At the LAK on r²SCAN geometries level, a Zn atom (bonded to 4 O; 3.97 Å from the defect) at an O vacancy holding one H (charge -1; as H on metal; the missing O was bonded to 1 Ga and 2 Zn; nearest metals Zn at 1.4 Å, Ga at 1.6 Å, Zn at 2.3 Å, Zn at 3.2 Å and Zn at 3.3 Å) in amorphous gallium zinc oxide with an atomic Ga:Zn ratio of 1:2 (remark: such values missed their lab check; a learned potential made the glass; metals trap two of the electrons, and in HSE06 such forms are almost never as stable as charge +1) shows a quadrupole coupling C_Q of ⁶⁷Zn of 21.7 MHz.

At the LAK on r²SCAN geometries level, a Zn atom (bonded to 4 O; 3.83 Å from the defect) at interstitial H (charge +1; as a hydroxyl; nearest metals Ga at 2.4 Å, Zn at 2.6 Å, Ga at 2.7 Å, Zn at 2.9 Å and Ga at 3.1 Å) in amorphous Ga-Zn oxide (Ga:Zn = 1:1) (remark: such values missed their lab check; a learned potential made the glass) shows a quadrupole coupling C_Q of ⁶⁷Zn of 26.8 MHz.

At the r²SCAN level, a Zn atom (bonded to 4 O; 3.87 Å from the defect) at an O vacancy (charge 0; the missing O was bonded to 1 In and 2 Ga; nearest metals In at 1.2 Å, Ga at 1.6 Å, Ga at 3.2 Å, Ga at 3.3 Å and Ga at 3.4 Å) in amorphous In-Ga-Zn oxide (In:Ga:Zn = 1:4:1) (remark: such values missed their lab check; a learned potential made the glass; includes a lasting rearrangement of the glass) shows a quadrupole coupling C_Q of ⁶⁷Zn of 27.8 MHz and a field-gradient asymmetry η of 0.83.

At the r²SCAN level, a Zn atom (bonded to 4 O at 1.83 to 2.07 Å) in amorphous indium zinc oxide with an atomic In:Zn ratio of 1:2 (sample 6, generated by quenching, no defect introduced) (remark: such values missed their lab check; a learned potential made the glass) shows a quadrupole coupling C_Q of ⁶⁷Zn of -28.3 MHz and a field-gradient asymmetry η of 0.63.

At the HSE06 on r²SCAN geometries level, a Zn atom (neighbours O at 2.01, 2.03, 2.05, 2.08, 2.39 and 2.40 Å; nearest metal In at 3.11 Å; 3.78 Å from the defect) at an O vacancy (charge +2; the missing O was bonded to 2 In and 2 Zn; nearest metals Zn at 1.8 Å, Zn at 2.0 Å, In at 2.4 Å, In at 2.4 Å and Ga at 3.1 Å) in amorphous 5:1:3 indium-gallium-zinc oxide (remark: such values missed their lab check; a learned potential made the glass; includes a lasting rearrangement of the glass) shows a quadrupole coupling C_Q of ⁶⁷Zn of 22.4 MHz and a field-gradient asymmetry η of 0.73.

According to LAK on r²SCAN geometries, a Zn atom (neighbours O at 1.96, 2.07 and 2.09 Å; H at 1.67 Å; nearest metal Zn at 2.84 Å; 1.67 Å from the defect) at an O vacancy holding one H (charge -1; as H on metal; the missing O was bonded to 3 In and 1 Zn; nearest metals In at 1.6 Å, In at 2.0 Å, Zn at 2.3 Å, In at 2.7 Å and In at 3.6 Å) in amorphous indium zinc oxide with an atomic In:Zn ratio of 1:3 (remark: such values missed their lab check; a learned potential made the glass; it may ionize in a larger cell; metals trap two of the electrons, and in HSE06 such forms are almost never as stable as charge +1) has a quadrupole coupling C_Q of ⁶⁷Zn of -25.6 MHz and a field-gradient asymmetry η of 0.34.

At the LAK on r²SCAN geometries level, a Zn atom (bonded to 4 O; to 5 O without the defect; 2.37 Å from the defect) at an O vacancy (charge +2; the missing O was bonded to 1 In and 3 Zn; nearest metals Zn at 2.4 Å, Zn at 2.5 Å, Zn at 2.7 Å, Zn at 3.1 Å and In at 3.1 Å) in amorphous indium zinc oxide with an atomic In:Zn ratio of 1:5 (remark: such values missed their lab check; a learned potential made the glass; includes a lasting rearrangement of the glass) shows a quadrupole coupling C_Q of ⁶⁷Zn of 20.6 MHz.

According to LAK on r²SCAN geometries, a Zn atom (bonded to 5 O; 3.80 Å from the defect) at an O vacancy holding one H (charge -1; as H on metal; the missing O was bonded to 1 In, 1 Ga and 1 Zn; nearest metals Zn at 1.7 Å, Ga at 1.7 Å, In at 2.3 Å, In at 2.8 Å and Zn at 3.2 Å) in amorphous 2:1:3 indium-gallium-zinc oxide (remark: such values missed their lab check; a learned potential made the glass; it may ionize in a larger cell; metals trap two of the electrons, and in HSE06 such forms are almost never as stable as charge +1; the sign means little, as η is near 1) has a quadrupole coupling C_Q of ⁶⁷Zn of -6.3 MHz.